Simulation summary

Crystal & Space group & System & Functional & Remark & Result & measured \\
\hline
L10 MnGa & P4/mmm & +1.5% biaxial strain in the (001) plane & LAK & - & D(E) averaged from about 0.2 eV below to about 0.2 eV above E_F 0.593 states/eV per atom; Fermi velocity averaged over the Fermi surface 5.082 10⁵ m/s; spin polarization near E_F -22.96 %; largest local magnetic moment (spin contribution) 3.238 Bohr magnetons & - \\
SrPbRu2O6 & I-42m & (110)-plane biaxial strain: +2% & WC & - & D(E) averaged from about 0.2 eV below to about 0.2 eV above E_F 0.566 states/eV per atom; spin polarization near E_F -25.42 %; largest local magnetic moment (spin contribution) 1.013 Bohr magnetons & - \\
PdNi3 & Cmmm & under biaxial strain of -3.6% in the (100) plane, other dimensions fixed & PBE & - & D(E) averaged from about 0.2 eV below to about 0.2 eV above E_F 1.480 states/eV per atom; spin polarization near E_F -75.74 %; largest local magnetic moment (spin contribution) 0.736 Bohr magnetons & - \\
Ti2Ga6C & Fm-3m & - & r2SCAN+SOC & - & D(E) averaged from about 0.2 eV below to about 0.2 eV above E_F 0.783 states/eV per atom & - \\
WNbS4 & P-6m2 & - & LDA & - & D(E) averaged from about 0.2 eV below to about 0.2 eV above E_F 0.429 states/eV per atom & - \\
3R-NbSe2 & - & - & GFN1-xTB (tight binding) & - & D(E) averaged from about 0.2 eV below to about 0.2 eV above E_F 1.485 states/eV per atom; Fermi velocity averaged over the Fermi surface 1.232 10⁵ m/s & - \\
PtSnWTe6 & P3m1 & - & LDA & - & D(E) averaged from about 0.2 eV below to about 0.2 eV above E_F 0.625 states/eV per atom & - \\
η-Hf3N2 & - & under biaxial strain of +2% in the (0001) plane, other dimensions fixed & PBEsol & - & D(E) averaged from about 0.2 eV below to about 0.2 eV above E_F 0.336 states/eV per atom; energy difference ΔE with respect to the unstrained lattice 17.22 meV/atom; ⟨σ_∥⟩ (tension positive) 9.681 GPa & - \\
NbMoC2 & Pmm2 & - & PBEsol & - & D(E) averaged from about 0.2 eV below to about 0.2 eV above E_F 0.624 states/eV per atom; Fermi velocity averaged over the Fermi surface 3.647 10⁵ m/s & - \\
ScNbCo2Sn2 & R3m & - & rSCAN & - & D(E) averaged from about 0.2 eV below to about 0.2 eV above E_F 1.035 states/eV per atom & - \\
Nb2CSi & Pmmn & pressurized to 4 GPa & MS2 & - & D(E) averaged from about 0.2 eV below to about 0.2 eV above E_F 0.512 states/eV per atom & - \\
Mn3ZnN & Pm-3m & - & LDA & not the ground state & D(E) averaged from about 0.2 eV below to about 0.2 eV above E_F 0.875 states/eV per atom; spin polarization near E_F -16.97 %; largest local magnetic moment (spin contribution) 1.295 Bohr magnetons & ordered moment 0.617 μB (cubic, for Mn, 4.2 K, Mn I site) \\
Ba3Al3SiGe2 & R32 & (0001)-plane biaxial strain: +3% & PBE & - & D(E) averaged from about 0.2 eV below to about 0.2 eV above E_F 0.574 states/eV per atom; ⟨σ_∥⟩ (tension positive) 2.923 GPa & - \\
BiSb & P6_3mc & - & MS2 & doubtful & D(E) averaged from about 0.2 eV below to about 0.2 eV above E_F 0.350 states/eV per atom & - \\
In2AlN2Sb & P3m1 & - & PBE & - & D(E) averaged from about 0.2 eV below to about 0.2 eV above E_F 0.222 states/eV per atom & - \\
CuO & P6_3mc & - & r2SCAN & - & D(E) averaged from about 0.2 eV below to about 0.2 eV above E_F 1.126 states/eV per atom; Fermi velocity averaged over the Fermi surface 2.300 10⁵ m/s & - \\